Calculated properties

At the r²SCAN level, Mn4CoRu in Cmmm shows a manganese 3d occupation number per atom of 5.6, a mean energy of the filled manganese 3d states measured from the Fermi level of -3.10 eV, a cobalt 3d occupation number per atom of 7.8, a mean energy of the filled cobalt 3d states measured from the Fermi level of -2.28 eV, a ruthenium 4d occupation number per atom of 7.6 and a mean energy of the filled ruthenium 4d states measured from the Fermi level of -2.61 eV.